Relaxed structures from a DFT study of an O vacancy near the interface of HfSiO4 on Si(001)

They can include metastable forms and reference structures, such as a clean host or a free molecule. Learned potentials proposed many of the starting structures, and made any amorphous part.

A periodic cell (H4Hf19O87Si123), relaxed in HSE06:
233
Lattice="10.8885 0 0 0 10.8885 0 -1.2979 0.0441 32.6726" pbc="T T T"
O 9.214 1.452 0.138
O 1.178 3.945 0.087
Si 4.792 5.693 0.213
Si 0.248 5.244 0.481
Si 5.607 10.288 0.501
Si 8.088 2.534 0.628
Si 7.382 8.652 0.645
Si 10.322 0.377 0.69
Si 2.568 7.926 0.711
Si 2.256 2.896 0.77
Si 9.317 4.2 1.741
Si 6.368 6.822 1.719
Si 6.477 1.27 1.783
Si 3.844 4.186 1.869
Si 3.84 9.517 1.879
Si 9.168 9.577 1.867
Si 1.014 1.42 2.058
Si 1.12 6.741 2.068
Si 5.166 2.711 3.14
Si 7.847 5.504 3.06
Si 10.548 8.186 3.207
Si 2.444 10.881 3.229
Si 7.852 0.036 3.277
Si 10.56 2.857 3.299
Si 5.119 8.118 3.266
Si 2.508 5.427 3.381
Si 6.548 4.096 4.489
Si 9.17 6.824 4.538
Si 3.791 1.39 4.56
Si 9.212 1.43 4.607
Si 1.062 9.527 4.571
Si 6.492 9.523 4.597
Si 1.073 4.108 4.68
Si 3.813 6.825 4.7
Si 5.134 0.02 5.935
Si 10.601 0.036 5.917
Si 7.859 2.775 5.947
Si 5.208 5.429 5.942
Si 10.557 5.496 5.94
Si 2.432 2.709 5.974
Si 2.409 8.197 5.98
Si 7.856 8.172 5.951
Si 1.065 1.357 7.331
Si 6.503 1.389 7.285
Si 3.812 4.091 7.292
Si 9.228 4.118 7.32
Si 1.036 6.836 7.309
Si 6.524 6.802 7.337
Si 3.779 9.562 7.328
Si 9.24 9.552 7.273
Si 7.87 0.016 8.626
Si 2.429 5.464 8.624
Si 2.423 0.015 8.707
Si -0.297 2.741 8.671
Si 5.16 2.743 8.657
Si 7.883 5.458 8.709
Si -0.303 8.204 8.658
Si 5.143 8.179 8.675
Si 3.815 1.397 10.022
Si 9.205 1.369 10.011
Si 1.096 4.109 10.007
Si 3.761 6.814 10.025
Si 9.245 6.849 10.035
Si 1.055 9.524 10.047
Si 6.532 9.546 10.019
Si 6.501 4.088 10.051
Si 5.176 0.033 11.368
Si 7.84 2.696 11.404
Si 2.484 2.778 11.372
Si -0.26 5.484 11.354
Si 5.131 5.467 11.388
Si 2.413 8.162 11.416
Si 7.878 8.187 11.406
Si -0.327 10.893 11.362
Si 1.095 1.374 12.618
Si 9.24 4.111 12.644
Si 6.486 6.825 12.747
Si 3.825 9.553 12.702
Si 6.478 1.349 12.83
Si 3.824 4.118 12.812
Si 1.063 6.796 12.807
Si 9.223 9.554 12.785
Si -0.239 2.753 13.913
Si 2.439 0.037 13.988
Si 7.846 5.395 14.023
Si -0.327 8.166 14.142
Si 5.164 8.242 14.123
Si 5.148 2.742 14.225
Si 2.464 5.471 14.188
Si 7.836 10.856 14.194
Si 9.304 1.442 15.273
Si 1.052 4.03 15.402
Si 9.082 6.816 15.41
Si 1.149 9.551 15.376
Si 3.665 1.375 15.493
Si 3.856 6.87 15.529
Si 6.604 4.067 15.559
Si 6.514 9.484 15.673
Si -0.137 0.181 16.567
Si -0.504 5.297 16.561
Si 5.625 5.873 16.69
Si 8.357 2.958 16.784
Si 2.735 8.524 16.809
Si 4.891 10.783 16.818
Si 2.001 2.429 16.868
Si 7.325 7.536 16.876
O 9.358 4.197 17.218
O 0.894 1.253 17.322
O 3.84 9.637 17.515
H 9.982 10.33 17.597
O 0.302 6.175 17.661
O 5.348 0.8 18.114
O 8.216 2.05 18.103
H 5.24 5.513 18.076
O 2.076 8.199 18.272
O 2.349 2.948 18.36
O 7.643 7.527 18.488
Hf 0.59 7.153 19.295
O 3.156 0.633 19.634
Si 4.786 0.987 19.612
O -0.314 0.434 19.839
O 9.924 8.548 19.775
Hf 3.201 9.405 19.896
Hf 8.838 1.711 19.957
Hf 1.525 2.09 19.992
O 9.816 5.872 20.011
O 4.15 7.72 20.087
O 5.088 2.435 20.235
O -0.114 3.245 20.157
O 7.505 0.381 20.316
O 4.342 5.04 20.275
O 1.951 6.237 20.307
O 1.279 9.205 20.337
Hf 8.251 7.283 20.355
O 8.336 3.624 20.467
Si -0.219 9.829 20.51
O 5.203 10.526 20.481
Si 9.724 4.378 20.727
Si 3.512 6.364 20.738
Si 4.248 3.608 21.019
O 2.709 3.163 21.096
O 7.585 8.969 21.275
Si 6.621 10.346 21.447
O 7.074 6.205 21.654
O 1.383 0.934 21.903
O 9.341 1.625 22.112
O 3.179 9.76 22.067
O -0.61 9.884 22.07
O 9.978 4.73 22.297
O 3.599 6.585 22.316
O 9.294 7.354 22.349
O 4.911 3.862 22.512
O 5.734 9.221 22.629
Si 2.662 0.285 22.728
O 6.919 0.537 22.668
O 3.806 1.362 22.95
Si 8.03 1.634 23.122
Si 9.674 6.033 23.219
Hf 7.348 7.985 23.203
Hf -0.182 0.367 23.326
Hf 6.592 5.01 23.301
O 7.356 3.076 23.356
Hf 4.126 8.172 23.356
O 5.748 6.919 23.881
O 2.048 8.046 24.005
O 8.269 5.882 24.053
O 1.858 10.892 24.121
Hf 4.572 2.677 24.218
O 0.055 6.189 24.181
O 8.906 0.961 24.355
O 7.858 9.103 24.687
Si 1.343 6.859 24.865
O 5.637 1.271 25.036
O -0.236 10.021 24.984
O 5.707 4.31 25.161
O 2.484 5.742 25.18
O 3.969 9.046 25.267
O 3.104 3.222 25.427
Hf 1.748 9.45 25.763
Hf 8.858 10.3 25.822
O 0.967 7.693 26.2
Si 2.655 4.547 26.252
Si 5.901 1.011 26.583
Si 4.49 9.143 26.807
O 7.458 0.697 26.919
O -1.07 1.226 26.954
O 1.235 4.431 27.037
O 5.153 10.582 27.058
Hf 5.737 4.298 27.177
O 1.212 10.74 27.186
O 5.577 2.403 27.329
O 5.475 7.944 27.296
O 3.782 4.869 27.42
O 8.923 9.173 27.454
O 3.094 9.168 27.6
Si 0.211 0.862 27.813
O 7.581 4.795 27.801
O 1.12 2.117 28.389
Hf 8.416 1.173 28.675
Hf 0.619 4.193 28.825
O 9.578 3.292 28.869
Si 5.718 7.861 28.931
O 3.554 0.993 29.031
Si 8.659 4.676 29.012
Si 8.454 8.954 28.976
O -0.907 5.683 29.083
O -0.574 0.382 29.179
O 7.327 7.782 29.164
O 4.867 6.604 29.5
O 7.887 10.366 29.509
Si 2.301 1.794 29.556
O 5.269 4.011 29.579
O 5.069 9.157 29.584
O 7.154 2.198 29.721
Hf 3.306 9.978 29.732
O 1.641 5.777 29.755
O 2.389 3.382 29.938
O -1.088 8.569 29.864
Hf 3.659 5.172 30
O 1.606 8.846 29.993
Si 6.566 3.501 30.433
O 7.767 4.621 30.374
O 1.61 0.696 30.537
Hf 0.198 7.096 30.484
Hf 0.173 10.159 30.746
O 3.775 10.382 31.645
O -0.937 6.135 31.761
H 6.512 8.337 31.938
O 6.109 3.246 31.955
O -1.044 10.874 32.048
O 0.364 8.504 32.112
H 1.635 2.224 32.339
O 2.238 6.859 32.607

A periodic cell (H4Hf19O87Si123, charge -1, net moment 1 μB), relaxed in HSE06:
233
Lattice="10.8885 0 0 0 10.8885 0 -1.2979 0.0441 32.6726" pbc="T T T"
O 1.203 3.91 0.093
Si 4.821 5.681 0.107
O 9.258 1.41 0.185
Si 0.26 5.194 0.506
Si 5.653 10.233 0.479
Si 10.359 0.328 0.732
Si 8.138 2.475 0.72
Si 2.578 7.878 0.697
Si 7.431 8.61 0.653
Si 2.293 2.871 0.781
Si 6.386 6.779 1.694
Si 6.5 1.21 1.811
Si 3.9 4.174 1.832
Si 9.355 4.159 1.797
Si 3.865 9.479 1.851
Si 9.198 9.537 1.901
Si 1.059 1.39 2.074
Si 1.144 6.703 2.075
Si 5.192 2.686 3.138
Si 7.865 5.479 3.071
Si 10.581 8.148 3.231
Si 2.486 10.844 3.233
Si 10.607 2.817 3.334
Si 5.148 8.083 3.252
Si 7.876 10.88 3.309
Si 2.555 5.394 3.372
Si 6.571 4.067 4.5
Si 3.822 1.365 4.568
Si 9.239 1.398 4.63
Si 9.192 6.793 4.556
Si 1.096 9.5 4.584
Si 6.51 9.481 4.614
Si 1.121 4.084 4.695
Si 3.842 6.801 4.702
Si 10.633 0.008 5.933
Si 5.162 10.885 5.946
Si 2.467 2.682 5.99
Si 7.886 2.752 5.962
Si 5.234 5.406 5.95
Si 10.59 5.469 5.95
Si 7.881 8.142 5.971
Si 2.441 8.172 5.991
Si 1.092 1.336 7.348
Si 6.528 1.368 7.301
Si 3.84 4.071 7.308
Si 9.256 4.098 7.335
Si 1.061 6.816 7.322
Si 3.803 9.543 7.343
Si 9.264 9.53 7.289
Si 6.547 6.776 7.355
Si 2.454 5.445 8.633
Si 7.896 10.887 8.637
Si -0.271 2.723 8.681
Si 5.188 2.725 8.67
Si 7.911 5.439 8.722
Si -0.279 8.185 8.67
Si 5.168 8.161 8.685
Si 2.449 10.886 8.719
Si 3.837 1.384 10.035
Si 9.226 1.357 10.021
Si 1.118 4.096 10.018
Si 3.781 6.801 10.034
Si 9.266 6.837 10.049
Si 6.555 9.532 10.029
Si 6.527 4.073 10.065
Si 1.077 9.51 10.059
Si 5.199 0.02 11.368
Si 7.864 2.684 11.408
Si 2.505 2.768 11.371
Si -0.238 5.472 11.355
Si 5.155 5.46 11.388
Si 2.435 8.15 11.417
Si 7.897 8.177 11.41
Si -0.306 10.883 11.362
Si 1.113 1.369 12.615
Si 9.259 4.105 12.645
Si 3.843 9.546 12.701
Si 6.498 1.341 12.832
Si 3.843 4.112 12.808
Si 1.081 6.79 12.808
Si 6.503 6.823 12.752
Si 9.24 9.55 12.786
Si -0.219 2.749 13.894
Si 2.457 0.035 13.966
Si 7.867 5.394 14.004
Si -0.309 8.165 14.132
Si 5.182 8.243 14.109
Si 5.166 2.737 14.21
Si 2.485 5.469 14.173
Si 7.855 10.852 14.189
Si 9.323 1.447 15.263
Si 1.066 4.031 15.381
Si 9.093 6.817 15.398
Si 1.165 9.564 15.361
Si 3.671 1.378 15.476
Si 6.623 4.07 15.534
Si 3.873 6.876 15.514
Si 6.524 9.483 15.664
Si -0.491 5.295 16.535
Si -0.114 0.195 16.556
Si 5.643 5.872 16.663
Si 2.012 2.44 16.844
Si 8.368 2.968 16.755
Si 2.746 8.53 16.778
Si 4.898 10.792 16.799
Si 7.333 7.537 16.851
O 9.379 4.194 17.209
O 0.91 1.266 17.342
O 3.841 9.65 17.524
H 10.01 10.335 17.586
O 0.306 6.167 17.659
H 5.256 5.507 18.049
O 5.344 0.82 18.1
O 8.203 2.076 18.089
O 2.355 2.98 18.339
O 2.085 8.204 18.252
O 7.64 7.545 18.477
Hf 0.58 7.176 19.264
O 3.145 0.663 19.618
Si 4.776 1.018 19.591
O -0.335 0.475 19.826
O 9.917 8.576 19.763
Hf 3.19 9.429 19.817
Hf 8.821 1.756 19.934
Hf 1.507 2.112 19.94
O 9.802 5.909 20.007
O -0.13 3.277 20.146
O 4.138 7.754 20.095
O 5.074 2.466 20.221
O 7.494 0.425 20.31
O 4.315 5.073 20.264
O 1.929 6.279 20.314
Hf 8.239 7.323 20.335
O 1.273 9.26 20.292
O 8.319 3.665 20.458
Si -0.228 9.866 20.484
O 5.192 10.561 20.466
Si 9.71 4.413 20.716
Si 3.492 6.398 20.735
Si 4.221 3.635 20.996
O 2.688 3.178 21.071
O 7.581 9.012 21.262
Si 6.608 10.391 21.433
O 7.046 6.251 21.653
O 1.364 0.971 21.885
O -0.618 9.918 22.047
O 9.313 1.674 22.111
O 3.157 9.784 22.051
O 9.958 4.762 22.291
O 3.592 6.612 22.315
O 9.276 7.387 22.352
O 4.878 3.895 22.497
O 5.729 9.272 22.606
Si 2.636 0.308 22.706
O 6.894 0.591 22.659
O 3.788 1.374 22.962
Si 7.999 1.693 23.119
Si 9.646 6.06 23.215
Hf 7.336 8.035 23.186
Hf -0.211 0.412 23.298
Hf 6.545 5.073 23.289
Hf 4.109 8.234 23.316
O 7.314 3.132 23.362
O 5.727 6.987 23.875
O 8.237 5.91 24.047
O 2.07 8.012 24.049
O 1.814 10.906 24.09
Hf 4.533 2.718 24.202
O 0.025 6.209 24.185
O 8.877 1.023 24.355
O 7.837 9.156 24.671
Si 1.309 6.851 24.901
O -0.271 10.066 24.965
O 5.641 1.382 25.069
O 5.61 4.421 25.175
O 3.956 9.233 25.18
O 2.398 5.7 25.272
O 2.999 3.168 25.369
Hf 1.713 9.469 25.728
Hf 8.829 10.359 25.808
O 0.912 7.724 26.202
Si 2.498 4.424 26.256
Si 5.874 1.15 26.627
Si 4.491 9.295 26.712
O 7.412 0.737 26.958
O 9.792 1.205 26.993
O 1.054 4.292 26.993
O 5.583 8.16 27.099
O 5.055 10.75 27.095
Hf 5.69 4.468 27.184
O 1.173 10.686 27.205
O 5.583 2.549 27.365
O 8.942 9.216 27.43
O 3.571 4.649 27.496
O 3.118 9.156 27.533
Si 0.175 0.799 27.847
O 7.59 4.734 27.768
O 1.094 2.036 28.441
Hf 8.377 1.118 28.722
O 5.163 6.14 28.71
Si 5.757 7.662 28.656
Hf 0.553 4.106 28.83
O 9.521 3.212 28.922
Si 8.454 8.909 28.93
Si 8.606 4.606 29.021
O 7.345 7.711 29.008
O 3.523 0.878 29.078
O -0.955 5.603 29.098
O -0.611 0.313 29.208
O 7.83 10.281 29.506
Si 2.29 1.708 29.599
O 4.855 8.568 29.613
Hf 3.634 5.051 29.745
O 1.597 5.712 29.694
Hf 3.327 9.817 29.726
O 7.122 2.104 29.81
O 5.158 3.841 29.784
O -1.103 8.502 29.839
O 2.386 3.327 29.915
O 1.609 8.794 29.976
O 7.684 4.568 30.36
Si 6.533 3.406 30.528
Hf 0.163 7.021 30.484
O 1.577 0.656 30.61
Hf 0.167 10.102 30.766
O 3.87 10.289 31.594
O -0.959 6.071 31.766
H 6.572 8.315 31.943
O 6.155 3.202 32.067
O 0.352 8.438 32.093
O -1.045 10.807 32.068
H 1.661 2.198 32.344
O 2.231 6.821 32.564

A periodic cell (H8Hf38O175Si246, charge +2), relaxed in HSE06:
467
Lattice="10.8885 10.8885 0 -10.8885 10.8885 0 -1.2979 0.0441 32.6726" pbc="T T T"
O 1.251 3.925 0.087
O -1.618 12.328 0.119
O 1.209 14.807 0.082
O 3.621 17.702 0.092
O 3.792 6.74 0.218
O 9.277 12.302 0.173
Si 0.285 5.208 0.442
Si 5.69 10.162 0.427
Si -5.266 10.253 0.445
Si 4.845 16.653 0.446
Si 0.282 16.11 0.47
Si -3.463 8.662 0.629
Si -2.742 13.416 0.63
Si 8.148 13.392 0.638
Si 2.624 7.875 0.727
Si 7.501 8.626 0.669
Si -0.549 11.243 0.745
Si 10.376 11.225 0.727
Si 2.571 18.809 0.722
Si 2.292 2.854 0.758
Si 2.285 13.756 0.755
Si 4.789 5.838 1.136
Si -1.527 4.181 1.74
Si -4.372 12.13 1.747
Si 6.511 12.106 1.727
Si -4.422 6.872 1.796
Si 3.885 9.507 1.844
Si -1.507 15.054 1.764
Si -7.025 9.516 1.863
Si -1.715 9.574 1.905
Si 9.236 9.558 1.932
Si 3.864 15.019 1.895
Si 1.13 6.711 2.046
Si 6.633 6.899 1.98
Si 1.067 1.399 2.08
Si 3.782 4.022 2.116
Si 1.055 12.298 2.072
Si 1.142 17.603 2.068
Si -2.979 5.488 3.087
Si 5.216 13.547 3.132
Si -0.311 8.173 3.213
Si 2.494 10.867 3.23
Si -5.628 13.503 3.241
Si -2.901 16.313 3.207
Si -0.293 2.842 3.303
Si -5.745 8.142 3.29
Si 5.119 8.161 3.345
Si -8.389 10.864 3.252
Si -3.029 10.922 3.299
Si 7.865 10.906 3.279
Si -0.276 13.727 3.332
Si -0.287 19.037 3.253
Si 2.537 16.297 3.39
Si 2.458 5.447 3.479
Si 6.586 14.957 4.48
Si -1.675 6.812 4.56
Si -4.378 9.527 4.629
Si 1.103 9.511 4.567
Si -7.059 12.229 4.626
Si -1.647 12.306 4.62
Si 3.835 12.26 4.57
Si 9.236 12.304 4.606
Si -4.293 14.946 4.563
Si -1.631 17.698 4.63
Si 1.11 20.4 4.591
Si 1.061 4.073 4.744
Si 6.537 9.537 4.655
Si 1.117 14.986 4.707
Si 3.846 17.702 4.701
Si 3.831 6.817 4.753
Si -0.252 10.907 5.921
Si 10.63 10.909 5.922
Si 5.243 16.298 5.936
Si -0.318 5.492 5.986
Si -3.001 8.163 5.962
Si 2.426 8.201 6.015
Si 7.893 8.155 5.991
Si -5.72 10.881 6.001
Si 5.155 10.908 5.975
Si -8.421 13.581 6.006
Si -2.978 13.633 6.003
Si 2.476 13.582 5.987
Si 7.89 13.651 5.955
Si -5.649 16.301 5.978
Si -0.263 16.361 6.007
Si 2.45 19.069 6.002
Si -1.647 4.105 7.344
Si -4.336 6.787 7.336
Si 1.06 6.83 7.337
Si -1.618 9.541 7.28
Si -9.802 12.23 7.345
Si 1.097 12.234 7.335
Si -4.355 12.263 7.327
Si 6.535 12.276 7.304
Si -7.053 14.97 7.321
Si 3.849 14.971 7.298
Si 1.088 17.721 7.348
Si -1.615 20.438 7.294
Si -7.085 9.538 7.366
Si 3.802 9.559 7.357
Si -1.621 14.995 7.36
Si -4.338 17.681 7.365
Si 2.453 5.459 8.648
Si -2.983 10.887 8.65
Si 7.898 10.899 8.644
Si 2.474 16.34 8.648
Si -0.274 2.732 8.685
Si -2.989 5.452 8.726
Si -5.713 8.156 8.694
Si -0.283 8.198 8.678
Si 5.166 8.172 8.697
Si -8.444 10.893 8.726
Si 2.444 10.902 8.726
Si -5.701 13.624 8.685
Si -0.259 13.612 8.694
Si 5.188 13.628 8.674
Si -2.978 16.337 8.735
Si -0.274 19.086 8.679
Si -1.662 1.367 10.024
Si 1.114 4.104 10.019
Si -7.094 6.803 10.044
Si -1.626 6.843 10.047
Si 3.782 6.811 10.041
Si -4.331 9.533 10.03
Si 6.554 9.545 10.029
Si -1.656 12.249 10.025
Si -7.056 12.278 10.036
Si 3.836 12.284 10.033
Si 1.127 14.991 10.019
Si -1.62 17.736 10.05
Si -4.367 4.086 10.066
Si -9.812 9.522 10.065
Si 1.074 9.522 10.059
Si -4.365 14.974 10.071
Si -3.027 2.697 11.415
Si -5.734 5.46 11.409
Si -0.243 5.48 11.365
Si -8.45 8.157 11.424
Si -2.99 8.181 11.422
Si 2.43 8.162 11.427
Si -11.197 10.892 11.373
Si -5.691 10.912 11.376
Si -0.306 10.888 11.377
Si 5.195 10.919 11.377
Si -3.024 13.579 11.414
Si -8.387 13.663 11.382
Si 2.507 13.663 11.386
Si -5.738 16.355 11.403
Si -0.236 16.367 11.361
Si -2.992 19.075 11.418
Si -9.78 12.265 12.622
Si 1.11 12.265 12.623
Si -1.63 15 12.645
Si -1.633 4.113 12.652
Si -7.046 9.55 12.706
Si 3.836 9.556 12.704
Si -4.383 6.824 12.756
Si 1.078 6.799 12.813
Si -1.648 9.553 12.793
Si -4.391 12.236 12.833
Si 6.495 12.242 12.832
Si -7.051 15.006 12.816
Si 3.841 15.003 12.821
Si -4.389 17.72 12.752
Si 1.084 17.686 12.808
Si -1.651 20.446 12.79
Si -0.227 2.753 13.916
Si -0.227 13.642 13.915
Si -3.024 5.4 14.031
Si -8.436 10.928 13.986
Si 2.451 10.931 13.991
Si -3.024 16.289 14.018
Si -5.712 8.237 14.126
Si 5.168 8.244 14.124
Si -0.307 19.06 14.139
Si 2.478 5.473 14.192
Si -0.313 8.169 14.15
Si -3.034 10.857 14.199
Si 7.852 10.863 14.195
Si -5.728 13.629 14.224
Si 5.162 13.63 14.231
Si 2.479 16.359 14.191
Si -1.574 1.446 15.276
Si -1.575 12.336 15.277
Si 1.06 4.039 15.395
Si -1.795 6.826 15.417
Si -9.73 9.56 15.372
Si 1.155 9.565 15.374
Si 1.058 14.929 15.394
Si -1.79 17.715 15.399
Si -7.021 6.866 15.528
Si 3.86 6.875 15.533
Si -7.216 12.272 15.486
Si 3.67 12.277 15.49
Si -4.275 14.966 15.543
Si -4.273 4.073 15.554
Si -4.361 9.484 15.662
Si 6.516 9.499 15.656
Si -0.494 5.302 16.562
Si -11.013 11.078 16.571
Si -0.124 11.085 16.576
Si -0.495 16.195 16.558
Si -5.254 5.872 16.691
Si -5.25 16.769 16.679
Si -2.525 2.97 16.778
Si -8.144 8.524 16.795
Si 2.734 8.533 16.804
Si -5.992 10.779 16.795
Si 4.889 10.792 16.81
Si -2.529 13.865 16.773
Si -3.559 18.446 16.833
Si -3.56 7.545 16.872
Si -8.881 13.33 16.861
Si 2.006 13.337 16.863
O -1.515 4.197 17.22
O -1.52 15.093 17.217
O -9.986 12.153 17.332
O 0.905 12.158 17.336
O -7.042 9.638 17.496
O 3.836 9.65 17.512
H -0.889 10.336 17.602
H -0.89 21.217 17.595
O 0.31 6.182 17.661
O 0.317 17.073 17.653
O -2.691 2.066 18.094
H -5.635 5.507 18.076
O -5.536 11.683 18.088
O 5.341 11.706 18.099
O -2.703 12.965 18.091
H -5.614 16.413 18.072
O -8.805 8.205 18.258
O 2.061 8.223 18.264
O -8.547 13.868 18.347
O 2.345 13.88 18.349
O -3.253 18.47 18.444
O -3.264 7.558 18.485
Hf 0.553 7.193 19.281
Hf 0.583 18.074 19.277
O -7.759 11.535 19.587
O 3.132 11.559 19.608
Si -6.131 11.894 19.568
Si 4.765 11.907 19.589
O -0.979 19.484 19.731
O -0.338 0.484 19.817
O -0.997 8.59 19.765
O -0.359 11.369 19.831
Hf -7.702 9.424 19.864
Hf 3.168 9.443 19.858
Hf -2.089 12.646 19.943
Hf -9.412 12.982 19.947
Hf -2.082 1.759 19.953
O -1.102 5.916 19.998
Hf 1.499 13.013 19.961
O -1.095 16.806 19.975
O -0.142 3.278 20.144
O -6.743 7.747 20.075
O 4.116 7.761 20.078
O -5.844 13.363 20.145
O -0.144 14.169 20.124
O 5.068 13.357 20.205
O -6.624 15.971 20.2
O 4.311 15.959 20.23
O 1.896 6.296 20.325
O -9.632 9.25 20.289
O 1.246 9.265 20.306
O -3.426 11.327 20.315
O 7.468 11.319 20.292
O 1.931 17.175 20.318
Hf -2.642 18.244 20.297
O -2.581 3.671 20.443
Hf -2.668 7.326 20.354
Si -0.254 9.873 20.492
O -5.721 10.56 20.466
O 5.168 10.562 20.467
O -2.583 14.564 20.456
Si -0.237 20.762 20.474
Si -1.191 4.419 20.709
Si 3.466 6.406 20.715
Si -1.185 15.313 20.69
Si 3.501 17.283 20.724
Si -6.702 14.526 20.917
Si 4.224 14.531 20.976
O -8.223 14.053 21.059
O 2.69 14.071 21.079
O 7.563 9.024 21.245
O -3.314 9.022 21.269
Si -4.303 10.382 21.434
Si 6.592 10.4 21.423
O -3.859 17.166 21.555
O -3.854 6.27 21.657
O -9.534 11.835 21.873
O 1.35 11.87 21.889
O -7.761 9.744 22.043
O -0.641 20.801 22.031
O -1.582 1.658 22.117
O 3.134 9.785 22.052
O -0.639 9.93 22.058
O -1.589 12.556 22.11
O -0.949 4.771 22.281
O -7.274 6.594 22.303
O 3.587 6.61 22.295
O -1.617 7.401 22.347
O -0.922 15.655 22.26
O -1.622 18.275 22.316
O -6.007 14.771 22.393
O 4.886 14.791 22.471
O -5.178 9.264 22.6
O 5.707 9.268 22.604
O 6.879 11.485 22.641
Si -8.272 11.162 22.698
Si 2.618 11.197 22.709
O -4.004 11.451 22.67
O -7.079 12.193 22.904
O 3.783 12.24 22.979
Si -2.908 12.564 23.11
Si 7.986 12.578 23.126
Hf -4.345 15.95 23.125
Hf -3.569 18.907 23.147
Si -1.255 6.068 23.206
Hf -3.557 8.051 23.206
Si -1.25 16.95 23.184
O -3.516 3.171 23.314
Hf -4.33 5.069 23.296
Hf -6.775 8.205 23.329
Hf 4.1 8.217 23.314
Hf -11.121 11.28 23.297
Hf -0.237 11.319 23.294
O -3.63 13.988 23.293
O 5.718 6.956 23.819
O -5.158 7.005 23.894
O 2.015 8.039 23.994
O -2.682 16.779 23.971
O -2.657 5.943 24.051
O -8.814 7.968 24.059
O -9.09 10.894 24.087
O 1.78 10.907 24.087
Hf -6.264 13.541 24.07
O 0.011 6.203 24.179
Hf 4.528 13.637 24.159
O -0.005 17.097 24.178
O -2.026 11.941 24.369
O 8.848 11.865 24.355
O 7.801 9.086 24.67
O -3.07 9.19 24.695
Si 1.317 6.841 24.845
O 5.839 12.434 24.935
Si 1.297 17.698 24.902
O -0.293 20.9 24.935
O -0.313 10.077 24.981
O -5.213 15.287 24.973
O -5.287 4.456 25.14
O 2.43 5.693 25.143
O -5.183 12.258 25.054
O -6.951 9.248 25.17
O 3.898 9.157 25.216
O -7.784 14.05 25.243
O 2.359 16.523 25.263
O 3.013 14.005 25.369
Hf -9.199 9.431 25.72
Hf 1.6 9.471 25.677
Hf 8.807 10.28 25.791
Hf -2.112 10.408 25.839
Si 2.556 4.404 26.1
O 0.962 7.676 26.19
O 0.91 18.569 26.207
Si 2.519 15.261 26.257
Si 5.91 12.122 26.49
Si -5.044 12.07 26.629
Si -6.412 9.325 26.696
Si 4.449 9.517 26.691
O 4.732 11.083 26.785
O 1.159 4.244 26.9
O 7.303 11.424 26.939
Hf -4.966 15.323 26.898
O -1.177 1.138 26.968
O -3.502 11.703 27.012
O 1.097 15.088 27.034
O -5.309 8.208 27.094
O -5.857 10.78 27.087
O -1.113 12.102 27.063
Hf -5.148 4.527 27.165
O -9.842 10.554 27.231
O 5.724 8.705 27.284
O 1.068 10.537 27.282
O -5.396 13.483 27.318
O 5.793 13.491 27.303
O -7.231 15.604 27.321
O -1.994 20.046 27.446
O -7.787 9.186 27.519
O -1.998 9.294 27.482
O 3.616 15.506 27.461
O 3.2 9.188 27.637
O -3.102 15.46 27.608
O -3.238 4.845 27.705
Si -10.785 11.633 27.825
Si 0.14 11.625 27.911
O -5.406 17.056 27.928
O -9.824 12.861 28.33
Si 5.802 7.644 28.498
O 1.147 12.813 28.463
Hf 0.632 4.063 28.742
O -5.719 6.181 28.674
Si -5.164 7.71 28.654
Hf 8.312 11.946 28.664
O -1.31 3.251 28.803
Hf -2.565 12.127 28.773
Si -2.217 4.633 28.932
Hf 0.625 14.913 28.87
O -0.881 5.635 29.029
Si -2.503 9.008 28.979
Si -2.216 15.473 28.966
O -0.889 16.46 29.037
Si -2.467 19.788 28.954
Hf 3.765 5.609 29.133
O -3.592 7.805 29.058
O 3.586 11.603 29.127
O -7.401 11.785 29.071
O -1.33 14.059 29.054
O -3.611 18.618 29.124
O -11.576 11.199 29.209
O -0.653 11.242 29.303
O 1.721 5.823 29.515
O 4.472 7.684 29.512
O 7.772 10.259 29.528
O -6.083 8.606 29.604
O -3.097 10.395 29.568
Si 2.361 12.486 29.597
Si -8.665 12.603 29.556
O 5.299 14.718 29.572
Hf 3.226 9.658 29.693
Hf -7.622 9.834 29.683
O -3.945 13.241 29.654
Hf 3.714 15.9 29.72
O 1.624 16.528 29.705
O 1.496 8.723 29.839
O 7.209 12.98 29.835
O -1.142 19.367 29.85
O -1.175 8.542 29.884
O -9.332 8.751 29.913
O 2.464 14.097 29.916
O -8.67 14.196 29.889
O -5.835 15.281 29.932
O -3.225 15.625 30.234
O -3.113 4.579 30.292
Hf 0.133 7.005 30.304
Si -4.285 3.437 30.443
Hf 0.184 17.885 30.393
O -9.359 11.5 30.548
Si -4.45 14.548 30.454
O 1.666 11.369 30.595
Hf -10.753 10.068 30.732
Hf 0.125 10.061 30.779
O 3.978 9.992 31.526
O -7.081 10.292 31.583
O 3.99 16.255 31.607
O -0.881 6.068 31.704
O -0.927 16.962 31.727
H -4.314 8.308 31.939
H 6.594 8.151 32.002
O 0.542 8.337 32.025
O 6.191 14.128 31.983
O -4.706 14.212 32.005
O -11.911 10.756 32.101
O 0.414 19.287 32.058
O -1.008 10.725 32.158
H 1.651 13.076 32.319
H -9.108 13.129 32.368
